Simulation summary

With harmonic transition-state theory on r2SCAN+rVV10//rev-vdW-DF2, we obtain for the reaction SiCl3OH* → SiCl2OH* + Cl* on Si-terminated Mo5Si3(110) (remark: the same calculation in rev-vdW-DF2 missed its lab check on barriers) a log10 of the forward rate constant in s⁻¹ at 200 °C of 4.8, a log10 of the forward rate constant in s⁻¹ at 300 °C of 6.1, a log10 of the forward rate constant in s⁻¹ at 400 °C of 7.0, a common logarithm of the rate constant of the back reaction in s⁻¹ per site, at 300 °C and unit coverages of -7.4 and a log10 of the fraction of gas-phase collisions with the surface that lead to reaction at 300 °C of -6.7.
With r2SCAN, we obtain for an O atom (bonded to 3 In and 1 Zn; 3.07 Å from the defect) at interstitial H (charge -1; as a hydroxyl; nearest metals In at 2.6 Å, Zn at 2.6 Å, Zn at 2.6 Å, In at 2.7 Å and In at 2.8 Å) in amorphous InGaZnO_x (In/Ga/Zn molar ratio 2/1/2) (remark: such values missed their lab check; a learned potential made the glass; it may ionize in a larger cell; metals trap two of the electrons, and in HSE06 such forms are almost never as stable as charge +1) a ¹⁷O quadrupole coupling constant (C_Q) of -2.63 MHz and a quadrupolar asymmetry parameter ηQ of 0.14.
Calculations on a surface Hf atom (bonded to 5 O and N, and to Cl of the adsorbate; 1.2 Å below the adsorbate-free surface's top heavy atom) beside reacted Cl2 (split into Cl (on Hf) and Cl (on N)) on aminated monoclinic HfO2(001), with 3.8 bridging NH2 and 3.8 bridging OH per nm² (coverage 0.95 per nm²) with HSE06 ΔSCF on r2SCAN+rVV10 geometries (remark: its lab check passed, but had no case like this; the surface is metastable, as it has a lower form; its calibration, in a metal, may not carry over; other products may be lower; less sure for a transition metal in a compound) yield a binding energy Eb of the hafnium 4f7/2 level with respect to the vacuum level of the surface without adsorbates (calibrated to one measured line) of 20.95 eV.
With r2SCAN, we obtain for an O vacancy near the interface of HfO2 on GaAs(110) (0.8 Å into the amorphous HfO2 from interface 1, the upper (110) face of GaAs against HfO2, at a site bonded to 1 Ga + 2 Hf, Fermi level at the VBM of GaAs, against O2 molecules) (remark: one site in one model; not checked against measurements) a defect formation energy in charge state +1 of 5.71 eV and a defect formation energy in charge state 0 of 5.23 eV.
With HSE06-D3(BJ)//r2SCAN+rVV10, we obtain for the reaction B(C2H5)3(g) + H* → B(C2H5)2* + C2H6(g) (exchange with a surface group; the molecule's C atom bonds to the surface group's H atom, and the rest of the molecule stays on the surface) at a surface In atom on H-covered InN(0001) (H on three top atoms in four, 1.30 nm² cell) (remark: not checked against measurements) an adsorption energy before reaction (negative if bound) of -0.88 eV, an energy of reaction between isolated reactants and isolated products of -0.38 eV, an energy of reaction from isolated reactants to adsorbed products, before any product desorbs of -0.60 eV and a product desorption energy of 0.22 eV.
Calculations on an adlayer of tmeda on Al-terminated NiAl(100) (1.49 nm² cell, tmeda: tetramethylethylenediamine) with r2SCAN+rVV10//rev-vdW-DF2 (remark: not checked against measurements; at best metastable in rev-vdW-DF2; a forced packing, past saturation) yield an E_ads per adsorbate at 3.3 nm⁻² (average, negative = bound) of -0.87 eV.
With r2SCAN ΔSCF, we obtain for Pt on Si's site next to interstitial Na in diamond cubic Si (space group Fd-3m) (charge -1, atom: Na with 9 Si at 2.51 to 2.85 Å and 1 Pt at 2.67 Å, part of the defect) (remark: such values missed their lab check, which had only other elements; the ground state's spin is unsure; one k-point can split like atoms by about 0.3 eV) a ΔEB(Na 1s) relative to Na_i (q = +1) of -0.86 eV, an initial-state Na 1s binding-energy shift with respect to the Na interstitial with charge +1 of -0.85 eV and a Na 1s XPS shift due to final-state effects (referenced to interstitial sodium in the +1 charge state) of -0.01 eV.
With HSE06, we obtain for vanadium (V, which isn't a vacancy) on Ge's site in rutile GeO2 (space group P42/mnm) (charge 0, spin 1/2, about D2h symmetry, nucleus: O with 3 Ge at 1.87 to 1.92 Å, 3.45 Å from the atom with the most spin, mean of 4 alike) a ¹⁷O Fermi contact term of -2.25 MHz, a ¹⁷O dipolar hyperfine coupling T (A∥ = a_iso + 2T) of -0.50 MHz, a ¹⁷O quadrupole coupling constant of 8.01 MHz, an electric field gradient asymmetry parameter of 0.06, a N↑ − N↓ in the atom's Voronoi cell of 0.002 electrons and a PAW-sphere p spin population of the atom of 0.002 electrons.
Calculations on F on O's site next to Sr on La's site in hexagonal La2O3 (space group P-3m1) (charge +1, spin 1/2, on the O site with 6 La at a mean 2.73 Å, about C1 symmetry, nucleus: La with 7 O at 2.29 to 2.82 Å, 2.82 Å from the atom with the most spin) with HSE06 (remark: a lower, rearranged state exists) yield a N↑ − N↓ in the atom's Voronoi cell of 0.000 electrons, a PAW-sphere p spin population of the atom of 0.002 electrons, a d-projected spin magnetization within the atom's PAW sphere of -0.003 electrons and a f-electron spin density integrated over the atomic PAW sphere of 0.001 electrons.
With r2SCAN, we obtain for a Zn atom (bonded to 4 O; 2.58 Å from the defect) at interstitial H (charge -1; as H on metal; nearest metals In at 1.8 Å, Zn at 2.5 Å, Zn at 2.6 Å, Zn at 2.7 Å and Zn at 3.2 Å) in amorphous In-Zn oxide (In:Zn = 1:3) (remark: not checked against measurements; a learned potential made the glass; usually not the lowest form at this charge; without the cell's charged background, about 0.2 eV higher per unit of positive charge; with the core hole its sign may differ) an initial-state Zn 1s binding energy relative to the average for zinc in the defect-free film of -0.33 eV and an initial-state contribution to the Zn 1s binding energy shift, referenced to the same atom with no defect present of -0.10 eV.
With r2SCAN on r2SCAN+rVV10 geometries, we obtain for a surface Pd atom (bonded to 9 Pd, and to C and W of the adsorbate; level with the adsorbate-free surface's top heavy atom) beside reacted W(CO)6 (split into C5O5W (on Pd) and CO (on Pd)) on clean Pd(111) surface (coverage 0.95 per nm²) (remark: other products may be lower) a ground-state partial charge on Pd from Bader analysis of -0.08 e and a q_Bader(Pd) with the core hole (hole charge included) of 0.11 e.
With r2SCAN+rVV10, we obtain for one triplet O2 molecule in amorphous Ta2O5 (at one cell's lowest site, centred 2.25 Å from the nearest atom of the undisturbed glass, closest contact O to O 2.41 Å) (remark: not checked against measurements; a learned potential made the glass; the search can miss sites where the gas takes an electron or reacts) a solution energy (relative to the free gas, negative if bound) of 0.37 eV and a zero-point energy correction to the solution energy of 0.05 eV.
With optB86b-vdW on r2SCAN geometries, we obtain for W migration by the vacancy mechanism in Ni3Si (space group Pm-3m) (on Ni's site, paired with a vacancy of Ni) (remark: the same calculation in r2SCAN missed its lab check; an upper bound) an activation energy of diffusion at a fixed vacancy concentration of 0.67 eV.
Calculations on an S atom (in Cl2OS; bonded to O and 2 Cl, and to C of the surface) of reacted SOCl2 (turned into CH3Cl2OS (with CH3 from the slab, on Si)) on α-cristobalite SiO2 (101) with a trimethylsiloxy grafting density of 2.4 nm⁻² and a surface OH density of 2.4 nm⁻² (coverage 0.61 per nm²) with HSE06 ΔSCF on r2SCAN+rVV10 geometries (remark: not checked against measurements; one of several forms of this termination; other products may be lower; less sure, as electrons probably drifted into a level that the hole pulls down) yield an EB(S 2p3/2) − EB(S 2p3/2 of gaseous SOCl2, site bonded to O and 2 Cl) of -2.64 eV.
With r2SCAN with a full core hole, we obtain for an O atom (of a hydroxyl; neighbours Ga at 1.89 Å (which has 4 O), Ga at 1.89 Å (4 O); H at 1.048 Å; 1.05 Å from the defect) at interstitial H (charge +1; as a hydroxyl; nearest metals Ga at 2.2 Å, Ga at 2.3 Å, Ga at 2.6 Å, Ga at 2.8 Å and Ga at 3.4 Å) in a-GaZnO (Ga:Zn = 2:1) (remark: such values missed their lab check; a learned potential made the glass) a defect-induced shift of the same atom's O K-edge onset of 1.25 eV and an E_centroid(with defect) − E_centroid(without defect) for the same atom's O K-edge absorption of 0.98 eV.
With HSE06 on r2SCAN geometries, we obtain for α-Ga2O3 (R-3c) with a 6.25% Mo fraction on the Ga sublattice (2.6×10²¹ cm⁻³) (periodic array of neutral dopants, at the undoped r2SCAN lattice, no spin-orbit coupling) (remark: not checked against measurements; other states lie between the host-like edges) a calculated Δ(EC − EV) on doping for the host-like band edges of 0.292 eV and a calculated E_LUMO − E_HOMO of the doped cell over the sampled k-points of 1.971 eV.
Calculations on a Rh-on-Zr substitution in B1 ZrN with PBEsol (remark: not checked against measurements) yield an Ω_rel of 2.1 Å3, a strain derivative of the formation energy under tensile biaxial strain in the (001) plane of -57 meV/% and a strain coefficient of the formation energy for uniaxial stress along [100], tension positive of -24 meV/%.
With PBEsol on HSE06 geometries, we obtain for Hg on Ga's site in beta-Ga2O3 (space group C2/m) (charge 0, spin 1/2, on the Ga site with 6 O at a mean 2.00 Å, about C1 symmetry, nucleus: O with 2 Ga at 1.82 Å and 1 Hg at 2.10 Å, 2.1 Å from the atom with the most spin) a ¹⁷O Fermi contact term of -57.3 MHz, a ¹⁷O dipolar hyperfine coupling T (A∥ = a_iso + 2T) of -21.0 MHz, a ¹⁷O quadrupole coupling constant of 8.06 MHz and a N↑ − N↓ in the atom's Voronoi cell of 0.132 electrons.
Calculations on interstitial O near the interface of amorphous HfO2 on amorphous In3GaZn2O8 (4.3 Å into the amorphous In3GaZn2O8 from interface 2, bonded to 2 In + 2 Zn at charge +2, bonded to 3 In + 1 Zn at charge -2) with r2SCAN (remark: one site in one model; includes a wider rearrangement of the stack; the defect moves or rebonds away from this site; not converged with the cell's size; the same calculation in HSE06 missed its lab check) yield a disproportionation energy U_eff for 2 D^q → D^(q+1) + D^(q−1), q = 0 of 0.12 eV.
With r2SCAN-D4//ωB97X-D3(BJ), we obtain for the reactant-side complex (gas-phase ligand exchange, WH2(O)Cl2 + BH3 → WH3(O)Cl + BH2Cl) (singlet) (remark: not checked against measurements) an enthalpy relative to the separated reactants at 298 K of -104.8 kJ mol⁻¹.
With LAK on r2SCAN geometries, we obtain for a Ga atom (bonded to 4 O at 1.81 to 1.91 Å) in amorphous InGaZnO_x (In/Ga/Zn molar ratio 3/2/1) (defect-free, quenched sample 3) (remark: such values missed their lab check; a learned potential made the glass) a nuclear quadrupole coupling constant C_Q of ⁷¹Ga of 21.8 MHz.
Calculations on O-vacancy defect near the interface of an amorphous La2O3 film on amorphous SiO2 (3.3 Å into the amorphous SiO2 from interface 2, at a site bonded to 2 Si) with HISS (remark: one site in one model; a nearby site is lower; a lower state of another sort isn't counted; the same calculation in HSE06 missed its lab check) yield a trap energy ET − EV for the +2/0 transition, with respect to the a-La2O3 valence band of 1.58 eV.
Calculations on a Li-on-Ce substitution in ceria (CeO2) (space group Fm-3m) (with the pure elements as reservoirs) with HSE06 (remark: a hybrid suits this metal reservoir poorly; not checked against measurements) yield a midgap formation energy of 10.72 eV, a most stable charge state with the Fermi level at midgap of -3 e, an E_form at the VBM (q = +3) of 8.11 eV, an E_form at the VBM (q = +1) of 9.83 eV, an E_form at the VBM (q = 0) of 10.90 eV and an E_form at the VBM (q = -3) of 16.17 eV.
Calculations on an O atom (bonded to 2 Si at 1.58 to 1.70 Å with an angle of 133°; 3.1 Å from the defect's centre; 2.8 Å into the amorphous SiO2 from the interface) at an O vacancy with added 2 F (charge -2; 0.2 Å into the amorphous SiO2 from the interface) in a stack of m-HfO2(001) on a-SiO2 with HSE06 ΔSCF (remark: atoms' shifts narrowly missed their lab check; one small model of the interface; atoms move off their sites; includes this model's interface dipole) yield an O 1s core-level shift relative to the mean binding energy inside the defect-free monoclinic HfO2 of -0.73 eV.
Calculations on an In atom (with a share of the trapped electrons; neighbours O at 2.10, 2.14 and 2.30 Å; nearest metal Zn at 2.93 Å; 1.77 Å from the defect) at an O vacancy (charge 0; the missing O was bonded to 1 In and 3 Zn; nearest metals In at 1.8 Å, Zn at 1.9 Å, Zn at 2.1 Å, Zn at 2.7 Å and Zn at 3.7 Å) in amorphous In-Ga-Zn oxide (In:Ga:Zn = 5:1:6) with r2SCAN ΔSCF (remark: not checked against measurements; a learned potential made the glass) yield an In 3d BE shift vs. mean In BE of the defect-free film of -0.07 eV.
Calculations on the reactant complex of the gas-phase ligand exchange Ir(Me-amd)(CO)2 + SiH2Cl2 → IrCl(CO)2 + SiH2ClN(C(CH3)(NCH3))(CH3) (singlet; Me-amd: N,N'-dimethylacetamidinate) with PBE0-D3(BJ)//ωB97X-D3(BJ) (remark: not checked against measurements) yield an enthalpy relative to the separated reactants at 298 K of -24.5 kJ mol⁻¹.
With r2SCAN, we obtain for the recoil ejection of InCl from the surface of OH-terminated a-InGaZnO4, reconstructed, with 3.4 Cl/nm² substituted for OH (kick along the outward normal to the group InCl as a whole, which has 4 In-O bonds to the surface and whose In lies 1.89 Å below the highest atom, 1.16 nm² cell at 0 K) (remark: not checked against measurements; a learned potential made the glass) a frozen-geometry removal energy E_rem of neutral InCl of 8.07 eV.
With r2SCAN, we obtain for Se replacing Ge at a full screw dislocation in Ge (space group Fd-3m) (Burgers vector 1/2⟨110⟩, line along ⟨110⟩, core structure: glide set, reconstructed with a double period, one defect per 16.1 Å of line) (remark: this method missed its lab check in Si; the clean core has a lower form, which was corrected for) a defect–dislocation binding energy at EF = EV + 0.05 eV, positive for attraction of 1.16 eV and a defect–dislocation binding energy at EF = EV + 0.15 eV, positive for attraction of 1.31 eV.
Calculations on a Tc-on-Sn substitution in rutile SnO2 (space group P42/mnm) (net spin 2 μB at charge +1 and 3 μB at charge 0) with HISS (remark: from an extrapolated curve; such barriers missed their lab check, and real ones can be far lower) yield a classical hole trapping barrier from configuration-coordinate potential energy curves, defect charge 0 before capture of 0.18 eV.
Calculations on the surface reaction N2H4(ads) → 2 NH2(ads) on Ir(111) with 1.9 preadsorbed acetylacetonate ligands per nm² (1.61 nm² cell, acac: acetylacetonate) with optB88-vdW//rev-vdW-DF2 (remark: not checked against measurements) yield an energy of reaction with all species adsorbed separately of -0.97 eV.
With r2SCAN, we obtain for V_{Y}-mediated Ca_{Y} diffusion in cubic Y2O3 (space group Ia-3) (path: the lowest for long-range travel, charge -4) (remark: the pair may not be bound; a rival form or path lies close; not checked against measurements) a migration volume ΔVm = ∂Em/∂P of -1.4 Å3, a rate of change of the diffusion barrier with equibiaxial tensile strain in the (001) plane, lowest value over orientations of -51 meV/%, a strain derivative of the migration barrier for biaxial strain in the (001) plane (tensile positive), maximum over orientations of 109 meV/%, a minimum strain derivative of the migration barrier over orientations, uniaxial stress along [110] (tensile strain positive) of -60 meV/% and a highest change in migration barrier per unit tensile strain over all orientations, uniaxial stress along [110] of 98 meV/%.
With r2SCAN on r2SCAN+rVV10 geometries, we obtain for an Al atom (bonded to 4 Cl) of intact adsorbed Al2Cl6 on hydroxyl-covered (0001) face of alpha-Al2O3 bearing 15.3 bridged OH groups per square nanometre (coverage 0.73 per nm²) (remark: partly dissociated, with a bond stretched by over 18%) a ground-state partial charge on Al from Bader analysis of 2.39 e, a q_Bader(Al) with the core hole (hole charge included) of 2.54 e and a gain in QTAIM electron population of the adsorbate due to the core hole (exaggerates the charge transfer) of 0.09.